Computed values

compound; space group; case; method; remark; result
cubic BN; F-43m; oxygen–vacancy complex (O_N–V_B), charge -1, spin 1/2, about Cs symmetry, nucleus: B with 4 N at 1.51 to 1.59 Å, 1.51 Å from the atom with the most spin; hybrid DFT (HSE06); -; "quadrupole coupling eQVzz/h of ¹¹B 0.48 MHz; field-gradient asymmetry η 0.65; net spin on the atom (in its Voronoi cell) -0.008 electrons; net s spin on the atom (in its PAW sphere) -0.004 electrons; net p spin on the atom (in its PAW sphere) -0.013 electrons"
gaseous PH(NEt2)2; -; name: bis(diethylamino)phosphine; B2GP-PLYP-D3(BJ)//ωB97X-D3(BJ); not checked against measurements; "vertical ionization energy 7.81 eV; adiabatic ionization energy 6.94 eV"
adsorbed SiCl4 on Si-terminated TaSi2(10-12) carrying 6.5 pre-adsorbed Br per nm²; -; 1.53 nm² cell; RPBE//rev-vdW-DF2; the same calculation in rev-vdW-DF2 missed its lab check on clean surfaces; "adsorption energy (negative if bound) 0.20 eV; change in adsorption energy from the clean surface (positive if weaker) -0.03 eV"
B(ads) on the Rh (110) facet; -; 1.6 B atoms/nm², most stable site; BEEF-vdW on rescaled rev-vdW-DF2 geometries; the same calculation in rev-vdW-DF2 missed its lab check on pure metals; adsorption energy (B taken from gaseous BH3 minus 3/2 H2, negative if exothermic) -1.54 eV
an adlayer of MoO3 on Mo(321); -; 1.11 nm² cell; rev-vdW-DF2; not checked against measurements; "mean adsorption energy per adsorbate (negative if bound) (0.9 per nm²) -7.38 eV; mean adsorption energy per adsorbate (negative if bound) (3.6 per nm²) -7.50 eV; mean adsorption energy per adsorbate (negative if bound) (7.2 per nm²) -5.71 eV; mean adsorption energy per adsorbate (negative if bound) (8.1 per nm²) -5.34 eV"
the reaction Ir(C2H4)2Cp(g) + 2 H2(g) → Ir(s) + 5/6 CpH(g) + 11/6 C2H4(g) + 7/6 CH4(g); -; -; optB88-vdW//rev-vdW-DF2; this method missed its lab check, putting depositions too far uphill; "electronic reaction energy -1.53 eV; reaction free energy with each gas at 1 bar (200 °C) -2.19 eV; reaction free energy with each gas at 1 bar (300 °C) -2.37 eV; reaction free energy with each gas at 1 bar (400 °C) -2.54 eV"
alpha-Al2O3; R-3c; interstitial Ta, charge +2, spin 1/2, about Ci symmetry, nucleus: O with 4 Al at 1.88 to 2.21 Å and 1 Ta at 2.08 Å, 2.08 Å from the atom with the most spin, mean of 2 alike; hybrid DFT (HSE06); this charge is never the stable one; "isotropic ¹⁷O hyperfine coupling a 2.88 MHz; axial ¹⁷O hyperfine coupling b (A∥ = a + 2b) -3.79 MHz; quadrupole coupling eQVzz/h of ¹⁷O -1.19 MHz; field-gradient asymmetry η 0.24; net spin on the atom (in its Voronoi cell) 0.032 electrons; net p spin on the atom (in its PAW sphere) 0.004 electrons"
SiO2; P41212; cleavage on the (001) plane, α-cristobalite structure, cut between atomic planes 0.79 Å apart, with O outermost on both sides; PBEsol on rescaled r²SCAN geometries; "not checked against measurements; may depend on the slab's thickness; the slab may have begun to change phase, so it may depend on the thickness"; relaxed work of separation (both faces together, in the 1×1 cell) 4.08 J/m²
a-Na2Si2O5; -; reaction Na-O + HF → Na-F + H-O of one molecule with one Na-O bond, at one 2.39 Å bond picked as typical, with the attacked Na bonded to 4 O, and the leaving O to 1 Si and 5 Na at angles of 80°, 81°, 105°, 117° and 155° to the bond, before the molecule comes; r²SCAN+rVV10; a learned potential made the glass; "Bader charge of the attacked Na 0.89 e; Bader charge of the leaving O -1.62 e"
zinc-blende ZnS; F-43m; interstitial hydrogen atom, charge +1, C3v symmetry, local vibrational mode: the 3rd highest of 4 found about its light atoms, 2-fold degenerate, in a phonon gap; DFT (r2SCAN); less sure, as it changed much with one k-point; "share of the mode's kinetic energy (on an S 1.34 Å from the defect's H) 0.56; share of the mode's kinetic energy (on the defect's H) 0.10; share of the mode's kinetic energy (on a nearby Zn, the highest in share of 3 such) 0.07; share of the mode's kinetic energy (on a nearby Zn, the 2nd highest in share of 3 such) 0.07; share of the mode's kinetic energy (on a nearby Zn, the 3rd highest in share of 3 such) 0.06"
amorphous ternary oxide containing gallium and zinc in a mole ratio of 1 to 1; -; "Zn atom (bonded to 4 O; 3.88 Å from the defect) at interstitial H (charge -1; as H on metal; nearest metals Zn at 1.7 Å, Zn at 1.7 Å, Zn at 2.8 Å, Zn at 3.1 Å and Ga at 3.2 Å)"; LAK on r²SCAN geometries; "such values missed their lab check; a learned potential made the glass; usually not the lowest form at this charge"; quadrupole coupling C_Q of ⁶⁷Zn 21.2 MHz
rutile GeO2; -; arsenic–nitrogen complex (As_Ge–N_O), charge 0, Cs symmetry, atom: the defect's N, with 1 As and 2 Ge as neighbours; DFT (r2SCAN); -; "on-site force constant (stiffest axis, with all other atoms held) 43.4 eV/Å²; on-site force constant (middle axis, with all other atoms held) 32.0 eV/Å²; on-site force constant (softest axis, with all other atoms held) 7.58 eV/Å²"
3C-GaP; -; arsenic atom occupying a gallium lattice site, net spin 1 μB at charge +1 and 0 μB at charge 0; DFT (r2SCAN); such values missed their lab check; "relaxation energy (charge +1, from the geometry of charge 0) 0.16 eV; Huang Rhys factor (charge +1, from the geometry of charge 0) 5.6; effective phonon energy (charge +1, along the +1/0 configuration coordinate) 27 meV; relaxation energy (charge 0, from the geometry of charge +1) 0.17 eV; Huang Rhys factor (charge 0, from the geometry of charge +1) 5.7; effective phonon energy (charge 0, along the +1/0 configuration coordinate) 27 meV"
HF2⁻ attack on the Si-Si bond of SiF3-SiH2CH3 in aqueous solution (carbon-doped silicon cluster model); -; 3 further explicit waters, etchant at 1 mol/L, associative path; DLPNO-CCSD(T)/CBS//B3LYP-D4 plus ωB97M-V/SMD solvation; this method missed its lab check; "Gibbs energy of the first transition state relative to the separated reactants (Si-F forms, 25 °C) 16.6 kJ/mol; Gibbs energy of the first intermediate relative to the separated reactants (adduct, 25 °C) -6.6 kJ/mol; Gibbs energy of the second transition state relative to the separated reactants (Si-F forms and H transfer, 25 °C) 28.7 kJ/mol; Gibbs energy of the second intermediate relative to the separated reactants (adduct, 25 °C) 22.5 kJ/mol; Gibbs energy of the third transition state relative to the separated reactants (Si-Si breaks and 2 H transfers, 25 °C) 87.5 kJ/mol; Gibbs energy of the product complex relative to the separated reactants (25 °C) -149.8 kJ/mol"
N2O adsorbed on CO-precovered Ru(0001) with 9.8 CO per nm²; -; 1.02 nm² cell; RPBE//rev-vdW-DF2; the same calculation in rev-vdW-DF2 missed its lab check on clean surfaces; adsorption energy (negative if bound) 0.11 eV
amorphous ternary oxide containing indium and gallium in a mole ratio of 1 to 5; -; "Ga atom (bonded to 5 O; 2.49 Å from the defect) at an O vacancy with two H 4.2 and 7.2 Å away (charge +2; as one H on metal and a hydroxyl; the missing O was bonded to 3 Ga; the metals nearest to the vacant site are Ga at 1.9 Å, Ga at 2.2 Å, Ga at 2.3 Å, Ga at 3.0 Å and Ga at 3.0 Å)"; LAK on r²SCAN geometries; "such values missed their lab check; a learned potential made the glass"; quadrupole coupling C_Q of ⁷¹Ga -34.6 MHz